Relaxed structures from a DFT study of these cases:
- Ti on Si's site with added H near the interface of Si4O5N2 on Si(001)
- Ti on Si's site near the interface of Si4O5N2 on Si(001)

They can include metastable forms and reference structures, such as a clean host or a free molecule. Learned potentials proposed many of the starting structures, and made any amorphous part.

A periodic cell (H7N22O54Si153Ti, charge -1), relaxed in r2SCAN:
237
Lattice="11.5491 0 0 0 11.5491 0 -0.5436 -0.5228 28.8671" pbc="T T T"
O 10.91 7.293 0.162
O 0.39 11.343 0.284
O 3.296 11.315 0.305
Si 10.295 11.414 0.489
Si 2.193 3.555 0.65
Si 9.295 3.84 0.564
O 5.137 6.019 0.577
Si 4.562 7.531 0.64
Si 4.938 11.245 0.616
Si 5.195 3.278 0.824
Si 9.464 7.446 1.002
Si 2.264 7.587 1.004
Si 1.84 11.345 1.105
Si 9.553 1.782 1.798
O 5.547 8.067 1.823
Si 5.463 5.235 2.026
Si 1.784 5.524 2.009
Si 9.542 9.579 1.952
Si 5.474 1.447 2.122
Si 1.83 1.819 2.218
Si 9.368 5.512 2.22
Si 5.523 9.657 2.277
Si 1.809 9.42 2.368
Si 7.571 1.709 3.244
Si 11.345 1.85 3.395
Si 7.376 5.603 3.401
Si 11.395 5.556 3.413
Si 7.604 9.648 3.379
Si 3.639 5.555 3.493
Si 11.329 9.452 3.504
Si 3.686 1.714 3.619
Si 3.678 9.56 3.73
Si 7.473 3.639 4.703
Si 7.483 7.605 4.691
Si 7.567 -0.069 4.807
Si 11.369 3.696 4.835
Si 11.343 7.494 4.8
Si 11.351 11.445 4.774
Si 3.684 3.678 4.899
Si 3.685 7.506 4.864
Si 3.628 11.441 5.044
Si 9.393 3.69 6.113
Si 9.391 7.525 6.118
Si 9.461 -0.108 6.179
Si 1.731 3.675 6.219
Si 5.63 3.665 6.196
Si 1.721 7.527 6.176
Si 5.627 7.549 6.175
Si 1.653 11.43 6.247
Si 5.644 11.422 6.215
Si 9.438 1.807 7.538
Si 5.633 5.614 7.536
Si 9.393 5.602 7.493
Si 1.692 9.467 7.526
Si 5.602 9.475 7.542
Si 9.424 9.474 7.49
Si 1.709 1.78 7.604
Si 5.612 1.768 7.583
Si 1.728 5.616 7.562
Si 3.667 1.755 8.913
Si 7.532 1.776 8.922
Si 11.337 1.788 8.934
Si 3.683 5.626 8.901
Si 7.527 5.616 8.92
Si 11.314 5.6 8.878
Si 3.633 9.489 8.862
Si 7.524 9.488 8.899
Si 11.331 9.472 8.882
Si 11.32 7.542 10.208
Si 3.628 7.582 10.239
Si 7.517 7.562 10.249
Si 3.643 -0.167 10.268
Si 11.342 -0.155 10.269
Si 7.522 -0.141 10.289
Si -0.185 3.694 10.289
Si 3.672 3.678 10.261
Si 7.507 3.689 10.275
Si 1.718 -0.163 11.633
Si 5.572 -0.127 11.623
Si 9.428 3.638 11.616
Si 1.762 3.661 11.647
Si 5.582 3.708 11.64
Si 1.668 7.541 11.575
Si 9.44 7.591 11.615
Si 5.574 7.658 11.571
Si 9.444 -0.172 11.672
Si 9.464 5.606 12.848
Si 5.509 5.727 12.867
Si 9.444 1.744 13.046
Si 5.555 1.773 13.016
Si 1.739 5.612 12.953
Si 1.755 9.451 12.963
Si 5.682 9.544 13.012
Si 1.751 1.74 13.054
Si 9.442 9.475 13.082
Si 7.498 5.767 14.057
Si -0.223 5.424 14.253
Si 3.66 5.775 14.344
Si -0.182 1.677 14.435
Si 7.483 1.713 14.373
Si -0.14 9.39 14.368
H 2.501 10.682 14.386
Si 3.674 1.864 14.453
Ti 3.665 9.431 14.534
Si 7.55 9.624 14.513
Si 7.334 3.837 15.297
Si -0.116 7.347 15.534
Si 7.509 7.545 15.601
Si 3.598 3.866 15.738
Si -0.149 -0.274 15.807
Si -0.269 3.58 15.833
Si 3.769 -0.015 15.856
Si 7.622 -0.013 16.062
Si 3.712 7.446 16.092
Si 9.072 3.847 16.764
Si 5.637 4.416 16.813
Si 9.483 7.078 16.769
Si 1.762 0.225 17.042
Si 5.791 6.749 16.989
Si 1.643 6.815 16.998
H 1.588 1.713 17.095
Si 1.673 4.342 17.088
Si 5.577 0.016 17.339
N 9.299 5.421 17.42
Si 9.702 -0.049 17.462
O 8.323 2.771 17.832
O 5.383 10.148 18.235
O 1.316 7.808 18.283
O 6.049 3.952 18.375
N 9.764 7.632 18.415
O 10.266 1.107 18.53
N 5.698 1.353 18.517
O 6.307 6.945 18.54
O 9.475 10.238 18.469
O 1.99 3.685 18.573
Si 6.924 2.614 18.664
Si 9.712 6.007 18.95
Si 1.858 -0.046 19.372
Si 9.39 8.937 19.421
O 11.146 5.455 19.474
O 3.413 8.675 19.551
Si 4.435 9.947 19.555
N 3.571 -0.097 19.657
Si 1.806 8.373 19.706
Si 4.559 1.321 19.838
Si 7.157 7.056 19.908
Si 10.875 1.317 20.037
N 1.052 1.484 19.991
N 7.808 8.664 20.029
Si 1.93 3.031 20.056
N 8.503 5.918 20.138
N 1.194 9.993 20.071
O 7.421 2.354 20.179
N 3.493 2.529 20.609
O 1.374 7.105 20.725
O 7.554 -0.298 20.83
Si 0.459 5.706 20.832
O 10.379 9.02 20.765
O 5.41 9.69 20.826
O 10.598 -0.008 20.918
O 10.15 2.499 20.893
O 1.334 4.297 20.994
H 6.17 6.832 20.966
Si 7.015 9.743 21.076
Si -0.102 10.195 21.182
Si 7.054 1.189 21.273
N 5.376 1.163 21.403
Si 9.026 5.636 21.739
N 10.757 5.862 22.042
H 2.903 0.528 22.122
Si 3.879 1.62 22.106
O 8.635 4.15 22.244
Si 9.266 2.665 22.265
O 8.021 1.637 22.494
O 8.111 6.683 22.577
O 7.317 9.265 22.614
O 0.53 10.376 22.682
Si 7.234 7.809 23.319
O 5.646 7.416 23.369
O 10.207 2.448 23.555
O 3.933 2.065 23.678
H 1.275 4.743 23.732
Si 10.963 6.157 23.726
O 10.799 7.743 24.075
Si 1.007 10.89 24.168
H 7.078 4.38 24.334
N 0.865 5.46 24.316
O 3.227 8.084 24.334
O 2.515 -0.072 24.384
O 9.656 5.529 24.477
O 0.061 0.554 24.651
Si 4.708 7.507 24.684
Si 3.575 1.041 24.93
Si 10.491 1.673 24.939
N 7.836 7.746 24.925
N 0.878 9.481 25.128
N 7.111 4.949 25.169
Si 8.385 6.084 25.321
Si 10.904 8.755 25.342
O 4.914 0.273 25.424
O 4.599 6.023 25.372
O 9.788 9.918 25.424
Si 2.197 8.5 25.54
O 9.204 0.927 25.585
N 5.377 8.617 25.816
O 10.99 2.792 25.98
Si 1.351 5.549 25.969
Si 7.058 8.83 26.033
N 7.27 10.553 26.017
O 3.023 1.942 26.156
Si 5.732 5.14 26.165
O 1.813 7.078 26.221
Si 8.898 11.021 26.23
O 2.478 4.469 26.396
O 2.961 9.384 26.646
Si 5.932 -0.083 26.653
O 10.876 7.918 26.722
N 5.095 3.668 26.79
N 8.867 6.155 26.948
Si 3.401 3.285 27.019
N 0.005 5.26 27.01
Si 4.453 9.1 27.166
O 6.492 1.295 27.301
Si -0.396 3.62 27.349
O 6.29 6.032 27.414
Si 10.456 6.513 27.427
O 7.448 8.382 27.553
O 9.223 11.018 27.822
Si 6.078 2.75 27.925
Si 7.621 6.795 27.949
N 5.1 10.534 27.877
O 0.726 2.83 28.189
O 4.367 7.881 28.206
O 9.894 3.602 28.329
O 7.435 3.447 28.461
H 1.202 7.313 28.516
N 3.189 2.988 28.731

A periodic cell (H7N22O54Si153Ti, charge -1), relaxed in r2SCAN:
237
Lattice="11.5491 0 0 0 11.5491 0 -0.5436 -0.5228 28.8671" pbc="T T T"
O 10.908 7.297 0.163
O 3.297 11.325 0.308
O 0.39 11.353 0.287
Si 10.296 11.42 0.492
Si 9.294 3.844 0.565
O 5.137 6.026 0.579
Si 4.563 7.538 0.643
Si 4.939 11.252 0.618
Si 2.193 3.562 0.653
Si 5.195 3.284 0.826
Si 9.463 7.452 1.003
Si 2.265 7.595 1.005
Si 1.841 11.354 1.109
Si 9.554 1.789 1.801
O 5.547 8.074 1.825
Si 5.464 5.242 2.027
Si 1.786 5.532 2.009
Si 9.544 9.585 1.955
Si 5.476 1.454 2.126
Si 1.831 1.828 2.223
Si 9.37 5.518 2.221
Si 5.524 9.664 2.279
Si 1.811 9.428 2.37
Si 7.573 1.719 3.249
Si 11.346 1.86 3.4
Si 7.378 5.612 3.403
Si 11.398 5.566 3.413
Si 7.605 9.657 3.381
Si 3.641 5.564 3.495
Si 11.331 9.461 3.506
Si 3.688 1.724 3.623
Si 3.68 9.569 3.733
Si 7.478 3.651 4.709
Si 7.486 7.614 4.694
Si 7.57 -0.062 4.81
Si 11.372 3.71 4.837
Si 11.346 7.502 4.801
Si 11.354 11.453 4.776
Si 3.688 3.689 4.902
Si 3.688 7.514 4.866
Si 3.631 11.45 5.047
Si 9.399 3.709 6.118
Si 9.396 7.537 6.122
Si 1.656 -0.109 6.25
Si 9.465 -0.097 6.181
Si 1.734 3.686 6.221
Si 5.634 3.675 6.201
Si 1.724 7.536 6.178
Si 5.63 7.559 6.177
Si 5.647 11.431 6.217
Si 9.443 1.822 7.534
Si 5.636 5.626 7.541
Si 9.394 5.621 7.506
Si 1.697 9.476 7.528
Si 5.607 9.485 7.545
Si 9.431 9.485 7.494
Si 1.713 1.791 7.604
Si 5.617 1.777 7.585
Si 1.73 5.627 7.566
Si 3.67 1.762 8.914
Si 7.541 1.79 8.917
Si 11.339 1.799 8.931
Si 3.685 5.633 8.905
Si 7.525 5.635 8.934
Si 11.32 5.614 8.887
Si 3.638 9.5 8.865
Si 7.531 9.499 8.9
Si 11.339 9.486 8.889
Si 3.645 7.593 10.242
Si 11.323 7.559 10.223
Si 3.664 -0.157 10.271
Si 7.535 -0.124 10.278
Si 11.352 -0.138 10.272
Si -0.19 3.701 10.288
Si 3.675 3.684 10.262
Si 7.506 3.699 10.277
Si 7.512 7.584 10.266
Si 1.736 -0.154 11.632
Si 5.597 -0.137 11.616
Si 9.424 3.65 11.619
Si 1.757 3.661 11.638
Si 5.583 3.716 11.645
Si 1.687 7.522 11.581
Si 9.439 7.604 11.627
Si 5.572 7.681 11.599
Si 9.45 -0.161 11.667
Si 9.453 5.615 12.857
Si 5.498 5.733 12.873
Si 1.715 9.439 12.924
Si 9.438 1.75 13.043
Si 5.559 1.767 13
Si 1.73 5.595 12.963
Si 1.741 1.745 13.052
Si 9.441 9.493 13.085
Si 5.625 9.56 13.07
Si 7.486 5.777 14.066
Si -0.234 5.423 14.258
Si 3.646 5.745 14.348
Si -0.192 1.679 14.432
Si 7.477 1.719 14.373
Si 3.673 1.864 14.433
Si -0.142 9.381 14.374
Si 7.548 9.63 14.507
H 4.978 8.343 14.605
Ti 3.659 9.442 14.56
Si 7.32 3.841 15.298
Si -0.11 7.339 15.549
Si 7.499 7.554 15.613
Si 3.579 3.849 15.746
Si -0.162 -0.277 15.8
Si -0.279 3.576 15.834
Si 3.77 0.039 15.896
Si 3.717 7.46 16.036
Si 7.626 -0.014 16.058
Si 9.062 3.845 16.761
Si 5.621 4.407 16.818
Si 9.478 7.076 16.769
Si 1.741 0.22 17.044
Si 5.773 6.741 16.99
Si 1.665 6.81 17.004
H 1.547 1.705 17.082
Si 1.657 4.34 17.095
Si 5.595 -0.004 17.347
N 9.292 5.417 17.42
Si 9.694 -0.053 17.466
O 8.318 2.763 17.828
O 5.372 10.132 18.23
O 1.308 7.803 18.287
O 6.036 3.933 18.378
N 9.763 7.625 18.418
O 10.263 1.101 18.533
N 5.696 1.334 18.513
O 6.287 6.93 18.547
O 9.471 10.232 18.47
O 1.978 3.665 18.573
Si 6.92 2.602 18.66
Si 9.707 6 18.95
Si 1.85 -0.057 19.377
Si 9.386 8.928 19.421
O 11.138 5.443 19.478
O 3.406 8.664 19.559
Si 4.427 9.934 19.557
N 3.564 -0.108 19.653
Si 1.798 8.363 19.709
Si 4.553 1.309 19.836
Si 7.147 7.047 19.907
Si 10.87 1.309 20.041
N 1.047 1.472 19.996
N 7.8 8.656 20.025
Si 1.924 3.02 20.058
N 8.497 5.913 20.139
N 1.187 9.985 20.076
O 7.418 2.341 20.174
N 3.488 2.517 20.607
O 1.368 7.095 20.729
O 7.552 -0.307 20.828
Si 0.452 5.696 20.834
O 10.37 9.014 20.769
O 5.407 9.686 20.824
O 10.59 -0.015 20.922
O 10.146 2.492 20.896
O 1.329 4.287 20.996
H 6.168 6.829 20.973
Si 7.012 9.735 21.074
Si -0.11 10.188 21.186
Si 7.052 1.18 21.272
N 5.372 1.153 21.399
Si 9.02 5.631 21.74
N 10.751 5.856 22.045
H 2.903 0.518 22.124
Si 3.877 1.612 22.105
O 8.628 4.144 22.245
Si 9.26 2.661 22.267
O 8.016 1.63 22.493
O 8.108 6.677 22.581
O 7.316 9.26 22.611
O 0.526 10.373 22.684
Si 7.231 7.806 23.32
O 5.642 7.416 23.372
O 10.199 2.448 23.559
O 3.93 2.062 23.676
H 1.277 4.75 23.733
Si 10.959 6.156 23.726
O 10.794 7.744 24.073
Si 1.004 10.89 24.169
H 7.076 4.38 24.338
N 0.863 5.463 24.318
O 3.224 8.087 24.337
O 2.512 -0.072 24.387
O 9.654 5.529 24.481
O 0.058 0.555 24.648
Si 4.706 7.51 24.687
Si 3.573 1.041 24.931
Si 10.49 1.674 24.941
N 7.833 7.747 24.926
N 0.875 9.482 25.13
N 7.108 4.951 25.171
Si 8.383 6.085 25.323
Si 10.901 8.755 25.342
O 4.912 0.275 25.425
O 4.596 6.026 25.376
O 9.786 9.919 25.426
Si 2.195 8.502 25.544
O 9.204 0.929 25.591
N 5.375 8.622 25.817
O 10.995 2.792 25.981
Si 1.349 5.552 25.97
Si 7.056 8.833 26.033
N 7.269 10.556 26.018
O 3.023 1.944 26.156
Si 5.73 5.144 26.168
O 1.813 7.079 26.224
Si 8.897 11.023 26.233
O 2.476 4.471 26.397
O 2.958 9.387 26.649
Si 5.931 -0.078 26.654
O 10.874 7.918 26.721
N 5.094 3.671 26.792
N 8.864 6.157 26.95
Si 3.4 3.288 27.021
N 0.003 5.261 27.012
Si 4.451 9.105 27.168
O 6.491 1.299 27.302
Si -0.396 3.621 27.35
O 6.289 6.036 27.416
Si 10.454 6.514 27.428
O 7.447 8.386 27.553
O 9.222 11.019 27.825
Si 6.077 2.754 27.927
N 5.098 10.54 27.878
Si 7.62 6.8 27.951
O 0.725 2.834 28.194
O 4.369 7.887 28.209
O 9.891 3.602 28.326
O 7.433 3.452 28.465
H 1.201 7.322 28.518
N 3.189 2.992 28.733

A periodic cell (H7N22O54Si153Ti, net moment 1 μB), relaxed in r2SCAN:
237
Lattice="11.5491 0 0 0 11.5491 0 -0.5436 -0.5228 28.8671" pbc="T T T"
O 10.91 7.292 0.163
O 0.391 11.348 0.295
O 3.299 11.32 0.316
Si 10.296 11.417 0.493
Si 9.295 3.842 0.566
O 5.144 6.022 0.586
Si 4.567 7.533 0.646
Si 4.941 11.249 0.619
Si 2.195 3.558 0.655
Si 5.196 3.282 0.824
Si 9.464 7.446 1
Si 2.267 7.587 1.006
Si 1.842 11.349 1.113
Si 9.554 1.786 1.806
O 5.545 8.068 1.836
Si 5.466 5.236 2.031
Si 1.787 5.527 2.015
Si 9.545 9.579 1.954
Si 5.478 1.452 2.128
Si 1.834 1.823 2.227
Si 9.371 5.515 2.224
Si 5.526 9.66 2.281
Si 1.812 9.42 2.371
Si 7.573 1.714 3.254
Si 11.348 1.853 3.403
Si 7.381 5.605 3.408
Si 11.398 5.557 3.419
Si 7.608 9.65 3.382
Si 3.642 5.558 3.499
Si 11.332 9.452 3.506
Si 3.691 1.718 3.626
Si 3.681 9.563 3.734
Si 7.478 3.645 4.717
Si 7.486 7.608 4.697
Si 7.571 -0.07 4.813
Si 11.372 3.699 4.845
Si 11.347 7.496 4.804
Si 11.355 11.443 4.778
Si 3.689 3.683 4.906
Si 3.689 7.51 4.868
Si 3.633 11.443 5.048
Si 9.398 3.69 6.129
Si 9.396 7.528 6.124
Si 9.467 -0.109 6.184
Si 1.736 3.676 6.226
Si 5.631 3.671 6.209
Si 1.726 7.53 6.18
Si 5.63 7.554 6.181
Si 5.648 11.423 6.22
Si 1.659 11.431 6.251
Si 9.439 1.799 7.55
Si 5.631 5.626 7.549
Si 9.4 5.61 7.504
Si 1.7 9.469 7.532
Si 9.434 9.473 7.499
Si 1.71 1.779 7.607
Si 5.615 1.768 7.588
Si 1.73 5.621 7.566
Si 5.605 9.476 7.552
Si 3.668 1.748 8.912
Si 7.53 1.761 8.931
Si 11.342 1.782 8.94
Si 3.677 5.623 8.917
Si 7.529 5.606 8.928
Si 11.325 5.604 8.89
Si 3.637 9.505 8.877
Si 7.53 9.496 8.905
Si 11.345 9.49 8.895
Si 3.646 7.594 10.248
Si 7.584 7.56 10.243
Si 11.322 7.557 10.216
Si 3.651 -0.159 10.287
Si 7.524 -0.15 10.311
Si -0.194 -0.149 10.295
Si -0.193 3.691 10.287
Si 3.67 3.669 10.257
Si 7.514 3.677 10.278
Si 5.636 7.668 11.538
Si 5.573 -0.178 11.648
Si 9.428 3.641 11.623
Si 1.757 3.657 11.628
Si 5.58 3.675 11.627
Si 1.655 7.576 11.618
Si 1.736 -0.164 11.66
Si 9.449 -0.161 11.683
Si 9.466 7.607 11.655
Si 9.468 5.607 12.855
Si 5.532 5.692 12.851
Si 5.571 1.743 13.016
Si 1.716 5.581 12.967
Si 1.793 9.496 13.04
Si 1.736 1.753 13.058
Si 9.442 1.754 13.057
Si 9.437 9.503 13.101
Si 5.566 9.556 13.141
Ti 3.749 7.885 13.332
Si 7.505 5.795 14.064
Si -0.234 5.436 14.276
Si -0.188 1.695 14.448
Si 7.485 1.725 14.388
Si 3.676 1.815 14.426
Si 3.656 5.559 14.374
Si -0.135 9.402 14.376
Si 7.529 9.64 14.523
H 3.887 10.29 15.191
Si 7.335 3.858 15.294
Si -0.112 7.365 15.543
Si 7.511 7.567 15.613
Si -0.172 -0.262 15.806
Si -0.264 3.595 15.848
Si 3.621 3.745 15.813
Si 3.759 0.024 15.922
Si 3.738 7.509 15.865
Si 7.63 -0.004 16.072
Si 9.076 3.864 16.762
Si 5.651 4.449 16.825
Si 9.487 7.096 16.775
Si 1.714 6.855 16.927
Si 5.755 6.802 16.965
Si 1.732 0.191 17.054
H 1.648 1.687 17.073
Si 1.687 4.363 17.095
Si 5.606 0.007 17.361
N 9.294 5.437 17.413
Si 9.697 -0.04 17.481
O 8.319 2.776 17.81
O 1.4 7.824 18.232
O 5.382 10.141 18.233
O 6.065 3.973 18.378
N 9.776 7.641 18.418
O 10.265 1.118 18.537
N 5.682 1.371 18.491
O 6.275 6.974 18.522
O 9.474 10.242 18.473
O 1.984 3.693 18.574
Si 6.927 2.623 18.655
Si 9.706 6.013 18.949
Si 1.854 -0.05 19.385
Si 9.388 8.939 19.429
O 11.137 5.445 19.464
N 3.571 -0.091 19.64
O 3.427 8.678 19.569
Si 4.439 9.952 19.568
Si 1.82 8.371 19.688
Si 4.553 1.333 19.833
Si 7.137 7.064 19.894
Si 10.876 1.319 20.048
N 1.054 1.484 19.986
N 7.8 8.668 20.022
Si 1.927 3.036 20.06
N 8.488 5.926 20.126
N 1.193 9.986 20.062
O 7.428 2.343 20.159
N 3.49 2.533 20.606
O 1.363 7.103 20.687
O 7.563 -0.294 20.824
Si 0.448 5.706 20.824
O 10.374 9.021 20.77
O 5.417 9.711 20.833
O 10.605 -0.012 20.916
O 10.153 2.5 20.902
H 6.15 6.836 20.95
O 1.325 4.298 20.991
Si 7.022 9.749 21.081
Si -0.098 10.188 21.186
Si 7.06 1.191 21.268
N 5.38 1.172 21.386
Si 9.015 5.646 21.732
N 10.749 5.873 22.033
H 2.914 0.525 22.115
Si 3.886 1.621 22.107
O 8.63 4.157 22.23
Si 9.264 2.675 22.272
O 8.018 1.647 22.489
O 8.101 6.692 22.565
O 7.327 9.273 22.614
O 0.543 10.372 22.677
Si 7.232 7.817 23.322
O 5.643 7.431 23.368
O 10.198 2.462 23.565
O 3.941 2.063 23.676
H 1.253 4.727 23.738
Si 10.959 6.163 23.721
O 10.798 7.748 24.073
Si 1.009 10.892 24.168
H 7.074 4.381 24.335
N 0.86 5.463 24.311
O 3.226 8.093 24.336
O 2.516 -0.067 24.381
O 9.648 5.535 24.465
O 0.057 0.557 24.633
Si 4.707 7.514 24.686
Si 3.577 1.042 24.933
Si 10.492 1.676 24.942
N 7.835 7.749 24.926
N 0.877 9.486 25.131
N 7.108 4.951 25.169
Si 8.383 6.085 25.32
Si 10.904 8.758 25.344
O 4.915 0.274 25.427
O 4.599 6.029 25.37
O 9.788 9.921 25.429
Si 2.196 8.504 25.544
O 9.207 0.93 25.591
N 5.378 8.621 25.821
O 11.002 2.788 25.984
Si 1.348 5.551 25.965
Si 7.059 8.834 26.037
N 7.272 10.556 26.023
O 3.024 1.945 26.155
Si 5.73 5.145 26.164
O 1.81 7.079 26.218
Si 8.899 11.024 26.235
O 2.475 4.47 26.395
Si 5.933 -0.079 26.656
O 10.876 7.918 26.722
O 2.958 9.383 26.654
N 5.094 3.673 26.793
N 8.866 6.155 26.946
Si 3.4 3.289 27.019
N 0.004 5.26 27.011
Si 4.453 9.103 27.171
O 6.492 1.299 27.305
Si -0.395 3.62 27.352
O 6.289 6.036 27.415
Si 10.456 6.513 27.426
O 7.451 8.384 27.555
O 9.225 11.022 27.828
Si 6.078 2.755 27.925
Si 7.621 6.796 27.947
N 5.1 10.539 27.881
O 0.723 2.833 28.2
O 4.374 7.889 28.218
O 9.892 3.6 28.328
O 7.431 3.452 28.472
H 1.202 7.313 28.519
N 3.189 2.991 28.734

A periodic cell (H7N22O54Si153Ti, net moment 1 μB), relaxed in r2SCAN:
237
Lattice="11.5491 0 0 0 11.5491 0 -0.5436 -0.5228 28.8671" pbc="T T T"
O 10.907 7.301 0.172
O 0.379 11.349 0.291
O 3.284 11.323 0.309
Si 10.284 11.421 0.489
Si 2.187 3.553 0.648
Si 9.29 3.845 0.57
O 5.122 6.021 0.58
Si 4.549 7.533 0.643
Si 4.926 11.248 0.615
Si 5.191 3.278 0.826
Si 9.457 7.45 1.007
Si 2.249 7.591 1.008
Si 1.829 11.351 1.111
Si 9.538 1.787 1.802
O 5.526 8.068 1.833
Si 5.448 5.238 2.027
Si 1.767 5.525 2.01
Si 9.526 9.585 1.952
Si 5.46 1.448 2.128
Si 1.813 1.826 2.225
Si 9.353 5.518 2.226
Si 5.505 9.661 2.279
Si 1.792 9.425 2.373
Si 7.554 1.717 3.247
Si 11.324 1.859 3.404
Si 7.358 5.614 3.401
Si 11.376 5.558 3.422
Si 7.586 9.656 3.378
Si 3.621 5.559 3.494
Si 11.309 9.46 3.507
Si 3.67 1.722 3.623
Si 3.66 9.566 3.734
Si 7.447 3.651 4.702
Si 7.46 7.615 4.692
Si 7.545 -0.063 4.807
Si 11.317 7.501 4.803
Si 11.325 11.452 4.78
Si 3.661 3.686 4.903
Si 11.331 3.703 4.854
Si 3.664 7.511 4.865
Si 3.607 11.449 5.047
Si 9.344 3.703 6.136
Si 9.362 7.536 6.124
Si 1.629 -0.11 6.247
Si 9.432 -0.099 6.186
Si 1.704 3.682 6.22
Si 5.609 3.675 6.198
Si 1.697 7.534 6.174
Si 5.604 7.559 6.176
Si 5.622 11.43 6.216
Si 5.609 5.625 7.538
Si 9.343 5.625 7.517
Si 1.665 9.475 7.521
Si 5.575 9.485 7.545
Si 9.385 9.483 7.498
Si 1.676 1.788 7.603
Si 5.586 1.778 7.582
Si 9.376 1.808 7.555
Si 1.697 5.626 7.561
Si 3.641 1.769 8.903
Si 11.291 1.813 8.917
Si 3.657 5.631 8.892
Si 11.281 5.61 8.876
Si 3.603 9.5 8.858
Si 7.486 9.495 8.918
Si 11.301 9.489 8.873
Si 7.473 1.756 8.965
Si 7.475 5.648 8.96
Si 11.273 -0.125 10.239
Si 3.619 7.588 10.227
Si 11.266 7.558 10.197
Si 3.621 -0.15 10.256
Si 3.657 3.688 10.253
Si 7.486 3.695 10.282
Si 11.338 3.707 10.289
Si 7.434 7.604 10.309
Si 7.426 -0.172 10.355
Si 1.643 7.51 11.522
Si 1.666 -0.091 11.557
Si 9.41 3.648 11.623
Si 1.749 3.673 11.635
Si 5.565 3.704 11.636
Si 9.396 7.605 11.617
Si 5.462 -0.211 11.729
Si 9.395 -0.159 11.667
Si 5.483 7.743 11.666
Si 5.523 5.736 12.838
Si 1.688 9.479 12.757
Si 9.453 5.62 12.851
Si 9.431 1.75 13.049
Si 1.738 1.755 13.045
Si 5.543 1.764 13.007
Si 1.729 5.622 12.95
Si 9.338 9.492 13.068
Si 5.217 9.54 13.295
Si 7.492 5.769 14.063
Si -0.224 5.445 14.25
Si 3.686 5.748 14.299
Si -0.175 9.426 14.305
Si -0.182 1.697 14.431
Si 7.473 1.702 14.372
Si 3.671 1.847 14.437
Si 7.388 9.621 14.493
Ti 2.893 9.409 14.905
Si 7.353 3.826 15.288
Si -0.097 7.392 15.504
Si 7.54 7.557 15.599
Si 3.622 3.858 15.729
Si -0.141 -0.274 15.783
Si 3.906 -0.069 15.791
Si -0.256 3.606 15.832
Si 7.646 -0.038 16.047
Si 3.854 7.348 16.113
H 4.204 8.922 16.079
Si 9.09 3.863 16.761
Si 5.667 4.38 16.813
Si 9.514 7.103 16.782
H 1.78 1.583 16.927
Si 1.833 0.082 16.996
Si 5.904 6.688 17.025
Si 1.683 6.889 16.973
Si 1.712 4.359 17.061
Si 5.646 -0.026 17.351
N 9.324 5.44 17.412
Si 9.721 -0.062 17.462
O 8.351 2.778 17.822
O 5.412 10.114 18.232
O 1.343 7.86 18.26
O 6.057 3.915 18.375
N 9.797 7.639 18.424
O 10.29 1.105 18.506
N 5.722 1.328 18.491
O 2.015 3.695 18.541
O 9.488 10.235 18.473
O 6.356 6.904 18.576
Si 6.955 2.589 18.652
Si 9.74 6.009 18.954
Si 1.887 -0.064 19.36
Si 9.413 8.938 19.436
O 11.178 5.454 19.462
O 3.438 8.665 19.54
N 3.599 -0.107 19.633
Si 4.463 9.934 19.56
Si 1.83 8.377 19.71
Si 4.585 1.312 19.824
N 1.084 1.478 19.93
Si 7.197 7.041 19.948
Si 10.903 1.318 20.015
Si 1.961 3.03 20.026
N 7.833 8.655 20.043
N 8.542 5.91 20.147
N 1.223 9.993 20.078
O 7.455 2.321 20.159
N 3.518 2.521 20.582
O 1.399 7.097 20.699
O 7.577 -0.313 20.831
Si 0.483 5.696 20.829
O 10.406 9.026 20.771
O 5.432 9.683 20.829
O 10.629 -0.004 20.895
O 10.185 2.498 20.878
O 1.361 4.285 20.968
H 6.198 6.822 20.993
Si 7.037 9.732 21.092
Si -0.077 10.202 21.191
Si 7.082 1.175 21.271
N 5.4 1.16 21.385
Si 9.059 5.629 21.754
N 10.789 5.856 22.045
H 2.924 0.526 22.1
Si 3.903 1.616 22.095
O 8.665 4.138 22.238
Si 9.301 2.656 22.258
O 8.053 1.629 22.481
O 8.134 6.682 22.572
O 7.335 9.257 22.625
O 0.544 10.394 22.685
Si 7.249 7.798 23.33
O 5.66 7.41 23.372
O 10.242 2.434 23.544
O 3.954 2.06 23.664
Si 10.983 6.155 23.735
H 1.258 4.702 23.769
O 10.815 7.74 24.077
Si 1.021 10.896 24.181
H 7.092 4.362 24.348
N 0.88 5.457 24.327
O 3.237 8.079 24.334
O 2.531 -0.068 24.373
O 9.664 5.528 24.469
O 0.08 0.558 24.674
Si 4.718 7.501 24.687
Si 3.589 1.043 24.926
Si 10.501 1.673 24.944
N 7.849 7.738 24.932
N 0.888 9.481 25.128
N 7.12 4.942 25.174
Si 8.397 6.075 25.328
Si 10.913 8.756 25.347
O 4.925 0.277 25.425
O 4.608 6.016 25.37
O 9.796 9.918 25.424
Si 2.207 8.499 25.54
O 9.207 0.925 25.572
N 5.386 8.611 25.82
O 10.977 2.804 25.982
Si 1.358 5.552 25.983
Si 7.066 8.827 26.037
N 7.275 10.55 26.018
O 3.029 1.949 26.143
Si 5.739 5.135 26.168
O 1.819 7.081 26.225
Si 8.902 11.022 26.226
O 2.485 4.473 26.407
O 2.97 9.388 26.641
Si 5.938 -0.084 26.658
O 10.881 7.919 26.726
N 5.099 3.664 26.795
Si 3.405 3.284 27.022
N 0.01 5.263 27.023
N 8.875 6.15 26.954
Si 4.459 9.098 27.168
O 6.497 1.292 27.31
Si -0.399 3.624 27.357
O 6.294 6.03 27.416
Si 10.461 6.517 27.437
O 7.456 8.379 27.556
O 9.223 11.029 27.819
Si 6.08 2.747 27.93
N 5.1 10.534 27.881
Si 7.625 6.792 27.951
O 0.725 2.824 28.186
O 4.364 7.882 28.211
O 9.899 3.608 28.346
O 7.435 3.45 28.463
H 1.189 7.322 28.521
N 3.186 2.982 28.733
